Calculated properties

Formula; Space group; Theory; ΔE_f [eV per atom]
MnK2P2S7; P-1, No. 2; r2SCAN+rVV10; -0.86
Ga2Y7Te2; Imm2, No. 44; r²SCAN; -0.89
Ge2P2Se6; Pc, No. 7; r2SCAN+rVV10; -0.16
Ga2Ag2Ba3; C2/m, No. 12; r²SCAN; -0.35
HfTa3C2As2; P3m1; r²SCAN; -0.80
Na2Ag3F8; P-1; r²SCAN; -1.78
SnInSeI; P3m1, No. 156; r2SCAN+rVV10; -0.40
Cs3Rb3SrI8; R-3m; r2SCAN+rVV10; -1.77
CaCu3O13P3; P2_1/m, No. 11; r²SCAN; -1.82
SnSc6Ge2Te3; C2/m, No. 12; r²SCAN; -1.12
Li5GaGe2O8; P21; r²SCAN; -2.14
Sn6Co6Ti; P6/mmm, No. 191; r²SCAN; 0.04
NiCo2W; P4/mmm, No. 123; r²SCAN; 0.13
Nb4AuSiC2; P-6m2; r²SCAN; -0.53
Al4AuAg3Ca2; P-4m2, No. 115; r²SCAN; -0.34
PoSe; P1, No. 1; r2SCAN+rVV10; -0.06
Ag3Br2Cl2; P-1; r2SCAN+rVV10; -0.53
Fe17Er2C3; R-3m, No. 166; r²SCAN; -0.07
OsLuH5; Cmcm, No. 63; r²SCAN; -0.45
In5PtLa; P4/mmm, No. 123; r²SCAN; -0.61
CoFe3Sc2; R-3m, No. 166; r²SCAN; -0.25
FeO5S; C2/c, No. 15; r2SCAN+U; -1.34
Np3Ag2TlS8; R3m, No. 160; r2SCAN+rVV10; -1.19
Tl4CePm3S8; R-3m; r2SCAN+rVV10; -1.69
FeNiCu; P4/nmm; r²SCAN; 0.00
Ta2CoZn2O8; C2/c, No. 15; r2SCAN+U; -2.46
V2Cu3Bi4O14; P-1, No. 2; r2SCAN+U; -1.59
TiTlLiO3; Cmcm, No. 63; r²SCAN; -2.41
Zn10Ni2Y; Cmcm, No. 63; r²SCAN; -0.28
Y2NiB4O10; P21/c; r2SCAN+U; -3.00
In2AuPd6; C2/m, No. 12; r²SCAN; -0.41
Cu3Pd3Sc2; Pmmm, No. 47; r²SCAN; -0.51